Simulation summary

tantalum disilicide in P6222, #180, Zr_Si / DFT-r2SCAN / Zr Bader charge: 1.22 e / local magnetic moment on Zr: 0 μB / defect relaxation volume: 12.6 Å3 / shortest Zr-Si interatomic distance: 2.68 angstrom / shortest Zr-Ta interatomic distance: 2.74 angstrom
amorphous Al2O3 with 7.2 OH per nm², C atom (bonded to N and 3 C; C-N 1.46 Å, C-C 1.53 to 1.54 Å) of intact adsorbed Mo(NtBu)2(NMe2)2, coverage 0.45 per nm² / PBEsol ΔSCF on r2SCAN+rVV10 geometries (remark: its lab check passed, but had no case like this; one small patch, and a learned potential made the glass; the surface is metastable, as it has a lower form; at best metastable, as a reacted form is lower; a bond of the surface opens) / C 1s core-level binding energy (CLBE, from the surface's pre-adsorption vacuum level, aligned to one measured peak): 291.41 eV
the reaction Al(CH3)3* → Al(CH3)2* + CH3* on Ru(10-15) precovered with 5.9 Al per nm², 1.35 nm² cell / optB88-vdW//rev-vdW-DF2 (remark: the same calculation in rev-vdW-DF2 missed its lab check on clean surfaces' barriers; an adsorbed state may be short-lived; it may split as it lands; no saddle, as the path falls straight to the products; further bonds break past the saddle) / energy barrier of the proposed pathway from the adsorbed reactant: 0.13 eV
amorphous In-Zn-O with In:Zn = 2:1, In atom (bonded to 4 O and 1 H; to 6 O without the defect; 1.92 Å from the defect) at interstitial H (charge -1; as H on metal; nearest metals In at 1.9 Å, In at 1.9 Å, In at 2.5 Å, In at 3.1 Å and In at 3.4 Å) / DFT-r2SCAN (remark: such values missed their lab check, which had only other elements; a learned potential made the glass; the structure isn't a minimum in HSE06; usually not the lowest form at this charge; includes a lasting rearrangement of the glass) / C_Q(¹¹⁵In): 218 MHz / η (EFG): 0.28
gaseous GeCl3(OEt), name: trichloro(ethoxy)germane / binary-encounter-Bethe (BEB) theory on G0W0 levels//ωB97X-D3(BJ) (remark: not checked against measurements) / peak position of the electron-impact ionization cross section: 73 eV
OH-covered SiO2 (101) surface (α-cristobalite model) with 4.9 (Si-O)3Si-OH groups per nm², etch step (*O)3SiF + HF(g) + HF(g) → (*O)2SiF2 + *OH + HF(g) (HF breaking the Si-O back bond, with a second HF as the proton's relay), 1.63 nm² cell / rev-vdW-DF2//r2SCAN+rVV10 (remark: not checked against measurements) / co-adsorption energy of both molecules before reaction (negative if bound): -1.22 eV / overall reaction energy, separated reactants to separated products: 0.24 eV / reaction energy ΔE = E(separated products) − E(separated reactants), best site found: -0.36 eV / energy of the adsorbed product state with respect to the separated reactants: -0.11 eV
single Pt adatom on 1.5% biaxially tensile-strained Ir(111) / transition-state theory on r2SCAN+rVV10 (remark: not checked against measurements) / hopping rate per path in the easiest direction at 25 °C: 4.2e+07 s⁻¹ / hopping rate per path in the easiest direction at 100 °C: 3.5e+08 s⁻¹ / hopping rate per path in the easiest direction at 250 °C: 4e+09 s⁻¹ / hopping rate per path in the easiest direction at 400 °C: 1.5e+10 s⁻¹
inward transport of atomic sulfur at the NbSi2 (10-12) facet terminated by silicon, 1.0 S atoms/nm², from its most stable site on the surface to that up to 2.15 Å deep / BEEF-vdW on rescaled rev-vdW-DF2 geometries (remark: not checked against measurements; a lower route may have been missed; the saddle leads to a state with a displaced host atom) / overall energy barrier without zero-point correction: 5.42 eV